Crystal  System  Functional  Remark  +1/-1 charge-state transition level measured downward from the CBM (each charge at its preferred site, non-hydride configurations excluded at -1) [eV]  EC − ε(+1/-1) with each charge state at its lowest-energy site [eV]
H interstitial defect in a low-density amorphous InGaZnO4 network (5.53 g cm⁻³)  168-atom sample no. 6  HISS  a learned potential made the glass; not checked against measurements  -0.43  -0.16